Simulation summary

At the PET-OMAD-S (machine-learned potential) level, MgScGaSnN4 (space group #6) (+2.4% biaxial strain in the (100) plane) shows a volume of 13.6 Å³ per atom. According to r2SCAN, Ge3Sb4 (space group #159) has a volume of 31.6 Å³ per atom.